SiO₂(101) (α-cristobalite, 4.9 single silanols/nm²), reaction Zr-O-H* + InMe3 → Zr-O-InMe2* + CH4 (next cycle's ligand exchange; following O-H* + ZrCl4 → O-ZrCl3* + HCl and then O-ZrCl3* + H2O → O-ZrCl2(OH)* + HCl and then O-ZrCl2(OH)* + H2O → O-ZrCl(OH)2* + HCl and then O-ZrCl(OH)2* + H2O → O-Zr(OH)3* + HCl; the grafted Zr is bonded to one O and one OH of the surface), calculated in a cell of 1.63 square nanometers; HSE06-D3(BJ)//r2SCAN+rVV10 (remark: not checked against measurements); E_ads before reaction (negative = bound): -0.92 eV
Si(100)-(2×1), with one H on each dimer atom, reaction Si-H* + SiMe3(NHSiMe3) → Si-NHSiMe3* + SiHMe3 (ligand's swap with surface hydrogen), 1.18 nm² cell; HSE06-D3(BJ)//r2SCAN+rVV10 (remark: not checked against measurements); E_ads before reaction (negative = bound): -0.65 eV; net energy change from isolated reactants to isolated products: -0.15 eV; pre-desorption reaction energy E_rxn (vs. separated reactants): -0.64 eV; energy of desorption of the volatile reaction product: 0.50 eV